* CsRb3Te4 (Pm): LAK (remark: doubtful: it includes the strain energy of another functional's geometry) energy of mixing from CsTe and RbTe in the Pbam structure 5.808 meV/atom